Calculated properties

compound  symmetry  method  remark  energy of mixing from LaAuZn2In and LaAuZn2Ga in the I-4m2 structure [meV/atom]
La2Au2Zn4InGa  C222  optB86b-vdW  doubtful: it includes the strain energy of another functional's geometry  -0.010